* glassy Ta0.91W0.09O2.545: r²SCAN+rVV10 (remark: a learned potential made the glass) mass density 7.255 g cm⁻³, E-modulus 87.930 GPa, mean cationic coordination number ⟨CN⟩ 5.643, bond length averaged over all bonds 1.947 angstrom, formation energy E_f -2.948 eV per atom
* glassy Sn0.7Ge0.3O2: r²SCAN+rVV10 (remark: a learned potential made the glass) mass density 5.85 g cm⁻³
* non-crystalline Fe76Ta13W11: r²SCAN (remark: a learned potential made the glass) mass density 10.920 g cm⁻³, mean coordination 12.685, bond length averaged over all bonds 2.664 angstrom, formation energy E_f 0.201 eV per atom
* amorphous Si70Sc20Ti10 oxide: a learned potential mass density 2.476 g cm⁻³, atomic number density 67.728 atoms/nm³, mean cationic coordination number 4.327